With DFT (PBEsol), we obtain for TiBi2AlO6 in R3 (remark: without LO-TO splitting) a top zone-centre optical mode of 704 1/cm.
Calculations on tetragonal NiPdSi in P4/nmm with SevenNet-0 (machine-learned potential) yield a bulk modulus B$_{0}$ of 189 GPa.
Calculations on rhombohedral Sc$_{3}$N in R-3c with SevenNet-l3i5 (machine-learned potential) yield a heat of formation of -1.0 eV per atom.
Calculations on orthorhombic Nb$_{2}$WVO$_{8}$ in Cmmm with SevenNet-0 (machine-learned potential) (remark: not the ground state; without LO-TO splitting) yield a top zone-centre optical mode of 609 1/cm.
With PET-MAD-S 1.6 (machine-learned potential), we obtain for tetragonal AgAuZnSiTe$_{4}$ in I-4 (remark: without LO-TO splitting) a top zone-centre optical mode of 336 1/cm.
Calculations on tetragonal Pt$_{4}$NiCd in P4/mmm with MGGAC (remark: doubtful) yield a spin polarisation in the vicinity of the Fermi level of -30.53 %.
With HSE06 hybrid DFT, we obtain for triclinic NiGeO$_{2}$ in P1 a calculated energy gap of 1.7 eV.
With BEEF-vdW, we obtain for tetragonal La$_{2}$NiO$_{4}$ in I4/mmm (remark: not the ground state) a total magnetic moment per atom of 0.2 Bohr magnetons per atom.